Calculated properties

Ba4SnGe3O12 (space group P1), +2% biaxial strain in the (001) plane, other dimensions held / GGA-PBEsol (remark: doubtful: two programs disagree under PBEsol) / energy relative to the unstrained structure 4.929 meV atom⁻¹